Compound & Symmetry & Case & Theory & Lattice parameter a [Å] & Lattice parameter b [Å] & c [Å] & ρ [g/cm^3] & Average nearest-neighbor distance ⟨d$_{NN}$⟩ [Å] & d$_{min}$(C–first shell) [Å] \\
\hline
YCrFeCoC & Pmmm & -1.5% biaxial strain parallel to (001) & DFT-PBEsol & 3.829 & 3.834 & 4.002 & 7.567 & 2.091 & 1.915 \\